- Y3Ni4P4 (space group #71): r²SCAN (remark: +0.92 eV on another face) adsorption energy of H less that of NH2 by r2SCAN 0.13 eV